First-principles data

compound & space group & case & theory & lowest ω$_{opt}$(Γ) (< 0 if imaginary) [cm⁻¹] \\
\hline
MgZn3S4 & P3m1 & +1.5% biaxial strain in the (0001) plane & DFT-PBEsol & 51.82 \\
α-Ga & - & [010] axis strained uniaxially by +1% & PET-OMat-S (machine-learned potential) & 62.62 \\
trigonal GaSc$_{2}$N$_{3}$ & P-3m1 & - & DFT (LDA) & 117.3 \\
zinc blende ZnO & - & +3% [111] uniaxial strain, lateral dimensions fixed & Tersoff (force field) & 632.1 \\
cubic InIr & Pm-3m & (001) plane strained biaxially by +3%, remaining dimensions unchanged & DFT-PBE & 123.4 \\
SnSSe & - & 2D sheet & DFT-PBEsol & 134.6 \\
orthorhombic Cu$_{3}$Co$_{7}$ & Amm2 & - & PET-OMat-S (machine-learned potential) & 70.01 \\
hexagonal Ge$_{2}$SiC & P-6m2 & - & GFN1-xTB (tight binding) & -196.8 \\
Co2WTeO8 & P2 & - & SevenNet-l3i5 (machine-learned potential) & 105.8 \\
ZrNbCSi & R3m & - & PET-OMat-S (machine-learned potential) & 147.1 \\
wurtzite ZnTe & P6$_{3}$mc & [0001] axis strained uniaxially by -3% & bond-order (force field) & 61.60 \\
orthorhombic Hf$_{3}$SrBa$_{2}$O$_{9}$ & Pmm2 & - & MACE-MPA-0 (machine-learned potential) & 14.45 \\
CaMgZn4As4 & P2/m & -2.4% biaxial strain in the (001) plane & DFT-PBEsol & 66.66 \\
1T-MnLi$_{2}$O$_{2}$ & - & +1.5% [0001] uniaxial strain, lateral dimensions fixed & DFT-PBEsol & 152.2 \\
HfWN2 & P3m1 & - & PET-OMat-S (machine-learned potential) & 100.9 \\
L10 PdPt & P4/mmm & (001) biaxial strain, ε = -0.75% & PET-OMat-S (machine-learned potential) & 134.2 \\